crystal, space group, case, functional, remark, result
Sn₂Pt₂S₇Se, "Cm, #8", "sheet, 1 ML", LAK, doubtful, VBM depth below vacuum 6.8 eV
C, -, "As substituting for C in a sheet, 1 in 32", PBE, doubtful, CBM depth below vacuum 4.2 eV
In₄AsP₂Sb, "I4̄2m, #121", -, PBE, doubtful: it includes the strain energy of another functional's geometry, formation energy per atom -0.2 eV per atom
L10 CoPt (110), -, 9.4 Å thick film, PBEsol, -, magnetic moment 1.2 μB/atom
PtPdSi₂ (010), "Pmc2₁, #26", 6.1 Å thick film, PET-OMAD-S (machine-learned potential), -, surface formation energy 2.1 J/m2
SnSi₂, "P3m1, #156", "Si-site Mg (Mg_Si) (site 6 of 8), 1/32 substitution", PBEsol, -, unit-cell parameter a 4.099 angstrom; lattice constant c 20.41 angstrom; average distance from the dopant site to its 4 nearest neighbors 2.606 angstrom; atomic volume change ΔΩ/Ω0 1.046 %
Nb₂CS₂, -, "S-site P (P_S) in a sheet, 25% P-doped", PBEsol, -, density of states within about 0.4 eV of the Fermi energy 0.375 states/eV per atom
InSbSe₂Te, -, "Sb-site Sn (Sn_Sb) in a sheet, 14.3% Sn-doped", PBE+D3, doubtful, work function φ 4.9 eV